Computed values

Calculations on neutral niobium on the hafnium site (Nb_Hf) (site 1 of 2) in NbHfN₂ (P6̄m2, hexagonal) (48-atom supercell) with DFT-r2SCAN yield an electronic DOS in a window of about ±0.4 eV centered on the Fermi energy of 0.279 states/eV per atom.

With HSEsol, we obtain for a (10-10) film of Zr6CO2 (about 15 Å thick (on the ordered crystal's own axes), with N for the outermost O) a calculated energy band gap of 0.00 eV.

With DFT-HSE06, we obtain for a (110)-oriented film of VCo (around 10 angstroms thick, outermost cobalt swapped out for ruthenium) a calculated energy band gap of 0.00 eV.

Calculations on Sn₂AgPd₉ (P4/mmm, tetragonal) with mBEEF yield an electronic DOS in a window of about ±0.4 eV centered on the Fermi energy of 0.742 states/eV per atom.

Calculations on Rh₃Lu₃LiNa₂Sb₃ (Imm2, orthorhombic) with DFT-PBEsol yield a G_VRH of 49.87 GPa, an aggregate Young's modulus Y (VRH) of 128.6 GPa, a maximum zone-centre vibrational frequency of the computational cell of 355.4 cm⁻¹, a ΔH_mix relative to LiLuRhSb (F4̄3m) and NaLuRhSb (F4̄3m) of 4.439 meV/atom, a Poisson's ratio from the Hill-averaged bulk and shear moduli of 0.289 and a polycrystalline longitudinal sound velocity of 4.184 km/s.

With DFT-r2SCAN, we obtain for a neutral cesium interstitial (Csᵢ) in BiAuCs₂ (Cmcm, orthorhombic) (32-atom supercell) a largest atomic shift in the host crystal of 1.034 angstrom.

Calculations on NbWSe4 (Pm) with HSE06+D3(BJ) yield an electronic DOS in a window of about ±0.4 eV centered on the Fermi energy of 0.321 states/eV per atom.

Calculations on iodine replacing chlorine (I_Cl) in AmOCl (P4/nmm, tetragonal) (substitution level 1/8) with DFT-PBEsol yield a substitutional energy of 1.43 eV.

With DFT-r2SCAN, we obtain for SrLi₂Se₂ (112̄0) (P3̄m1, trigonal) (8.6 Å thick) an E_vac − E_VBM of 4.95 eV.

With DFT-HSE06, we obtain for Mn₂LaGeSi (100) (I4mm, tetragonal) (8.0 Å thick) (remark: doubtful: it includes the strain energy of another functional's geometry) a surface energy γ of 1.56 J m⁻².

With DFT-HSE06, we obtain for a neutral chromium vacancy (V_Cr) in SnCrO₂ (R3̄m, rhombohedral) (28-atom host supercell, chemical potentials taken from the elemental phases) (remark: doubtful: it includes the strain energy of another functional's geometry) an E_form of 6.38 eV.

Calculations on Pd₂CoFe₂Ni₂ (Pm, monoclinic) with DFT-HSE06 yield a magnetization M of 1.53 μB per atom.

Calculations on a neutral tantalum vacancy (Vac_Ta) (15-fold site) in V₃Ta₄ (P6/mmm, hexagonal) (28-atom supercell) with rev-vdW-DF2 yield an electronic DOS in a window of about ±0.4 eV centered on the Fermi energy of 1.151 states/eV per atom.

With DFT-PBEsol, we obtain for ZnHgCdSe₃ (Cm, monoclinic) (remark: doubtful: the gap is so narrow that the bands may be crossed or inverted) a calculated Eg (direct) of 0.086 eV.

Calculations on V₅Ti (110) (C2/m, monoclinic) (10.9 Å thick) with DFT-r2SCAN yield an electronic DOS in a window of about ±0.2 eV centered on the Fermi energy of 1.336 states/eV per atom.

Calculations on scandium replacing germanium (Sc_Ge) in Y₅Ge₃ (P6₃/mcm, hexagonal) (16.7% Sc substitution) with optB88-vdW yield an electronic DOS in a window of about ±0.4 eV centered on the Fermi energy of 0.904 states/eV per atom.

Calculations on URb₂O₄ (100) (I4/mmm, tetragonal) (10.8 Å thick) with TASK yield a calculated Eg (direct) of 1.114 eV.

Calculations on Sn₂SrTe₃ (P3̄m1, trigonal) with DFT-HSE06 yield a mean atomic volume of 34.2 Å^3/atom.

With DFT-PBEsol, we obtain for a neutral aluminum vacancy (V_Al) (site 2 of 3) in Al₃GaIn₃As₇ (Imm2, orthorhombic) (28-atom host supercell, chemical potentials taken from the elemental phases) an E_form of 3.69 eV.

Calculations on Sb substituting for Ge in Mg3ZnGe2O8 (R-3m) (1 in 4) with WC (remark: doubtful) yield a net spin magnetisation per cell of 0.125 Bohr magnetons and a maximum atom-resolved spin moment of 0.023 Bohr magnetons.

With MACE-MPA-0+D3(BJ) (machine-learned potential), we obtain for a neutral Zn vacancy in CdZn2STe2 (C222) (24-atom cell, from the pure elements) an E_form of 1.51 eV.

With DFT-PBEsol, we obtain for a neutral Zn vacancy (site 2 of 5) in Cd5Zn5S8Se2 (Cm) (40-atom cell, from the pure elements) (remark: doubtful) an E_form of 4.00 eV.

Calculations on Co₃MnLa₂As₄ (P4̄m2, tetragonal) with r2SCAN+rVV10 (remark: not the ground state) yield an electronic DOS in a window of about ±0.4 eV centered on the Fermi energy of 0.488 states/eV per atom, a spin polarization ratio near the Fermi energy of -25.97 % and a maximum atom-resolved spin moment of 3.917 Bohr magnetons.

With PET-OMAD-S (machine-learned potential), we obtain for Mo₃W₆Nb₂ (C2/m, monoclinic) an incompressibility of 256 GPa.

With DFT-PBEsol, we obtain for Hf substituting for La in LaAl3O6 (C2/c) (1 in 4) a substitutional energy of 3.25 eV.

With DFT-HSE06, we obtain for a neutral indium vacancy (V_In) in ordered In₀.₅Al₀.₅O (R3̄m, rhombohedral) (28-atom supercell) (remark: doubtful) a net spin magnetisation per cell of 0.500 Bohr magnetons and a maximum atom-resolved spin moment of 0.041 Bohr magnetons.

Calculations on the (110) surface of AuAg4Zn4 (I4/mmm) (6.2 Å film) with DFT-r2SCAN (remark: doubtful: it includes the strain energy of another functional's geometry) yield a surface energy γ of 1.03 J m⁻².

Calculations on tellurium replacing tantalum (Te_Ta) in M-TaYO₄ (substitution level 1/4) with DFT-r2SCAN (remark: doubtful) yield a substitutional energy of 8.34 eV.

With DFT-r2SCAN, we obtain for Rh₄Sc₅La (110) (P4/mmm, tetragonal) (9.1 Å thick) an electronic DOS in a window of about ±0.2 eV centered on the Fermi energy of 0.766 states/eV per atom.

With optB88-vdW, we obtain for Ga₃PAs₂ (010) (Cmc2₁, orthorhombic) (10.2 Å thick) an E_vac − E_CBM of 3.85 eV.

With DFT-r2SCAN, we obtain for titanium replacing molybdenum (Ti_Mo) in MoTaAs₂ (P3̄m1, trigonal) (substitution level 1/9) an electronic DOS in a window of about ±0.4 eV centered on the Fermi energy of 0.416 states/eV per atom.

With r2SCAN+D3(BJ)-ATM, we obtain for SnPd₂Ti₂ (0001) (R3̄m, rhombohedral) (4.7 Å thick) an electronic DOS in a window of about ±0.2 eV centered on the Fermi energy of 0.550 states/eV per atom, a spin polarization ratio near the Fermi energy of 48.71 % and a maximum atom-resolved spin moment of 0.614 Bohr magnetons.